First-principles data

Compound  System  Functional  Remark  Result
clean Ru(0001)  band of the symmetric N-H stretch of NH2 bonded to two Ru (one mode per cell) at the reacting site after the step NH3 → NH2* + H* (NH3 dissociates at a bond to H), 1.0 nm² per periodic cell  PBEsol  the product may have lower forms  mean length of the stretching bonds 1.027 Å
amorphous phase of In-Ga-Zn-O with 1:1:2 cation stoichiometry  O atom (bonded to 2 Ga and 1 Zn; 2.86 Å from the defect) at interstitial H (charge -1; as H on metal; nearest metals Ga at 1.6 Å, Ga at 2.4 Å, In at 2.4 Å, Zn at 2.5 Å and Zn at 3.2 Å)  r2SCAN  not checked against measurements; a learned potential made the glass; usually not the lowest form at this charge; without the cell's charged background, about 0.2 eV higher per unit of positive charge; with the core hole its sign may differ  initial-state O 1s binding-energy shift (relative to its element's mean in the defect-free film) -0.42 eV; initial-state O 1s binding-energy shift (relative to the same atom without the defect) -0.12 eV
Mn at the [1-10]-tilt Σ3 (111) symmetric grain boundary in bcc Mo  Mo-site substitution, solute areal density 1.45 nm⁻²  PBEsol + Landauer transport  the same calculation in r2SCAN missed its lab check on pure metals' clean boundaries; what a magnetic solute adds depends strongly on the functional; the functionals differ on the solute's moment; may not be converged; its magnetic state is unsure  specific resistance of one spin channel alone (spin up) 1.54 fΩ m²; specific resistance of one spin channel alone (spin down) 1.54 fΩ m²
overall reaction MoCl4 (g) + 6SiH2I2 (g) → MoSi2 (s) + SiCl4 (g) + 3SiI4 (g) + 6H2 (g)  -  ωB97M-V with measured sublimation enthalpies and rev-vdW-DF2's formation energy of the solid  this method missed its lab check  reaction enthalpy at 298 K -5.33 eV
gaseous GaH(OH2)  name: aquahydridogallium  binary-encounter-Bethe (BEB) theory on Hartree-Fock orbitals with an ωB97M-V threshold  not checked against measurements  total electron-impact ionization cross section at 50 eV 6.41 Å²; total electron-impact ionization cross section at 70 eV 6.56 Å²; total electron-impact ionization cross section at 100 eV 6.29 Å²; total electron-impact ionization cross section at 200 eV 5.05 Å²; total electron-impact ionization cross section at 500 eV 3.14 Å²; total electron-impact ionization cross section at 1000 eV 1.99 Å²
outward migration of hydrogen at Ir(111)  the most weakly bound atom of an adsorbed layer of 15.5 H atoms/nm² (9 per cell), with the others left on the surface, from its most stable site 2.15 to 4.3 Å deep to that up to 2.15 Å deep, no tunneling  rev-vdW-DF2 + harmonic transition-state theory  not checked against measurements  log10 of the rate constant in s⁻¹ (200 °C) 8.1; log10 of the rate constant in s⁻¹ (300 °C) 8.9; log10 of the rate constant in s⁻¹ (400 °C) 9.4
wurtzite GaN with 8.33% Dy on the cation sublattice  zero stress, single Ga44Dy4N48 SQS, lowest-energy unconstrained switching path found, 48 f.u. reversed  LDA  not checked against measurements  switching barrier 103.1 meV per formula unit
OH-terminated α-cristobalite SiO2(101) with 4.9 OH nm⁻² as single silanols  reaction O-AlMe(OiPr)* + NH2 → O-Al(OiPr)(CH2)* + NH3 (hydrogen abstraction by a radical; following O-H* + AlMe2(OiPr) → O-AlMe(OiPr)* + CH4; the grafted Al is bonded to one O and one OH of the surface), A_cell = 1.63 nm²  transition-state theory on rev-vdW-DF2//r²SCAN+rVV10  not checked against measurements; a lower path may exist; depends by tenths of an eV on whether the radical is hydrogen-bonded; depends on whether the radical takes a hydrogen bond  log10 of the rate of crossing the barrier in s⁻¹ (from the gas at 1 Torr, per free site, 100 °C) 3.7; log10 of the rate of crossing the barrier in s⁻¹ (from the gas at 1 Torr, per free site, 200 °C) 3.6; log10 of the rate of crossing the barrier in s⁻¹ (from the gas at 1 Torr, per free site, 300 °C) 3.6; log10 of the rate of crossing the barrier in s⁻¹ (from the gas at 1 Torr, per free site, 400 °C) 3.6
baddeleyite (ZrO2)  Os substituting for Zr (Os_{Zr}), spin-polarized, total moment 1 μB at charge state +3 and 2 μB at charge state +2  DD-r²SCAN  the host itself traps this carrier about as well  transition level above valence band (+3/+2) 0.88 eV; transition level below conduction band (+3/+2) 5.13 eV
Hf in place of one Si atom 4.5 Å below the Si-terminated CoSi2(111) surface  -  r²SCAN+rVV10 on rescaled rev-vdW-DF2 geometries  the same calculation in rev-vdW-DF2 missed its lab check on pure metals; the thin clean slab is slightly more stable with its upper planes slid  substitution energy (Hf taken from solid Hf, Si returned to solid Si) 0.59 eV; segregation energy (from the like site 6.1 Å deep, negative if this site is favored) 0.00 eV
the gas-phase ion-pair formation e⁻ + GeMe2F → GeMe2⁺ + F⁻ + e⁻  -  r²SCAN-D4//ωB97X-D3(BJ)  not checked against measurements  thermochemical threshold energy at 0 K 8.99 eV
amorphous Ga-Zn mixed oxide with a molar Ga-to-Zn ratio of 1:5  O atom (neighbours Zn at 1.89 Å (which has 3 O), Zn at 1.98 Å (4 O), Zn at 2.06 Å (4 O), Zn at 2.17 Å (3 O); 3.3 Å from the defect) at an O vacancy holding one H (charge -1; as H on metal; the missing O was bonded to 4 Zn; nearest metals Zn at 1.7 Å, Zn at 2.1 Å, Zn at 2.2 Å, Zn at 2.7 Å and Ga at 3.1 Å)  LAK ΔSCF on r²SCAN geometries  not checked against measurements; a learned potential made the glass; it may ionize in a larger cell; metals trap two of the electrons, and in HSE06 such forms are almost never as stable as charge +1; without the cell's charged background, about 0.2 eV higher per unit of positive charge  core-level O 1s binding-energy shift (relative to its element's mean in the defect-free film) -0.59 eV
polar o-Hf0.5Zr0.5O2 with 6.25% of the cations replaced by La and 1.56% of the O sites left vacant as compensation  Hf15Zr15La2O63 SQS (one configuration), (111) film strained biaxially by 0%, collective polarization reversal, anions crossing the cation planes, Pbcm-mediated  PBEsol  the same calculation in r2SCAN+rVV10 missed its lab check; real films switch at far lower fields  intrinsic coercive field from the path's steepest slope (forward) 17.2 MV/cm; intrinsic coercive field from the path's steepest slope (backward) 16.1 MV/cm
amorphous phase of In-Ga-Zn-O with 2:2:1 cation stoichiometry  O atom (bonded to 1 In, 1 Ga and 1 Zn at 1.89 to 2.07 Å), melt-quench model no. 4, without defects  LAK on r²SCAN geometries  such values missed their lab check; a learned potential made the glass  quadrupole coupling C_Q of ¹⁷O 3.14 MHz
clean W(110)  ordered monolayer of the phosphonic acid C2H7O3P (R-PO(OH)2 → RPO3H* + ½ H2, R = ethyl), areal density 4.04 nm⁻², 2-molecule supercell  BEEF-vdW on rev-vdW-DF2 geometries  this kind of calculation missed its lab check; such changes were mostly too negative  change in work function on coating -2.86 eV
clean Co(0001)  C atom (bonded to H and 2 O) of intact adsorbed HCOOH, 1.19 nm⁻² coverage  r²SCAN ΔSCF on r²SCAN+rVV10 geometries  -  core-level C 1s binding energy (from the Fermi level, calibrated to one measured line) 287.28 eV